decomposition of adsorbed Ta(NH₃)F to adsorbed Ta(NH₃) and adsorbed F on the nitrogen-terminated (10-11) face of ε-TaN by rev-vdW-DF2 -> Ta-F distance in the transition state (breaking bond) 3.04 Å, magnitude of the transition state's imaginary frequency (rigid slab) 71 cm-1, net Bader charge on the adsorbate in the transition state 0.43 e, zero-point correction to the forward barrier -0.02 eV